Crystal, Symmetry, Theory, Result
barium hafnium nitride (BaHf₄N₆), Cmcm, r²SCAN, a-axis hole effective mass 0.65 m_e; hole mass along the b-axis 2.5 m_e; hole effective mass along the c axis 6.9 m_e
lanthanum copper indium selenide (La₂CuInSe₅), Pnma, r²SCAN, hole mass along the b-axis 1.0 m_e; hole effective mass along the c axis 3.5 m_e; a-axis hole effective mass 6.8 m_e
MnCO3, Pnma, r2SCAN+U, hole mass along the b-axis 1.7 m_e; hole effective mass along the c axis 2.0 m_e; a-axis hole effective mass 5.7 m_e
Ho4Zr3O12, P-1, r²SCAN, mh* (14° from a) 1.9 m_e; hole effective mass at 13° from the normal to the ab plane 4.2 m_e; effective mass of holes at 13° to the b-axis 6.9 m_e
C₂₀H₁₄CdO₁₀, P-1, r2SCAN+rVV10, effective mass of holes at an angle of 7° to [1−1−1] 5.6 m_e; effective mass of holes at an angle of 29° to [01−1] 9.2 m_e; mh* (24° from a*) 33 m_e
TlSc(SeO₄)₂, C2/m, r²SCAN, hole eff. mass (16° from c) 2.5 m_e; hole mass along the b-axis 3.4 m_e; mh* (16° from a*) 8.6 m_e
sodium zinc chromium fluoride (NaZnCrF₆), P-31c, r2SCAN+U, mh* (ab plane) 24 m_e; hole effective mass along the c axis 43 m_e
calcium scandium molybdenum oxide (Ca₂ScMoO₆), C2/m, r2SCAN+U, hole mass along the b-axis 3.7 m_e; hole eff. mass (2° from c) 7.0 m_e
palladium gold fluoride (PdAu₂F₆), P-1, r2SCAN+rVV10, effective mass of holes at an angle of 5° to [110] 3.9 m_e; effective mass of holes at an angle of 11° to [10−1] 9.6 m_e; effective mass of holes at an angle of 21° to [1−11] 22 m_e
C₂₄H₂₀Mn₃N₁₀O₁₀, P-1, r2SCAN+rVV10, hole eff. mass (4° from c) 12 m_e
barium gold scandium oxide (Ba₂AuScO₆), R-3m, r²SCAN, mh* (ab plane) 3.0 m_e; hole effective mass along the c axis 2.9 m_e
lithium zinc bromide (LiZnBr₃), P2₁/m, r2SCAN+rVV10, effective mass of holes at an angle of 2° to [10−1] 0.94 m_e; effective mass of holes at an angle of 11° to [101] 4.9 m_e; hole mass along the b-axis 5.4 m_e